With PBEsol on HSE06 geometries, we obtain for Co on the Zr site (CoZr) in baddeleyite (zirconium(IV) oxide) (charge +1, spin 2, about C1 symmetry, nucleus: Zr with 7 O at 2.04 to 2.28 Å, 3.15 Å from the atom with the most spin) (remark: not checked against measurements; a lower, rearranged state exists; the ground state is unsure; another electronic state than HSE06's) a quadrupole interaction constant eQV_zz/h for zirconium-91 of -27.3 MHz.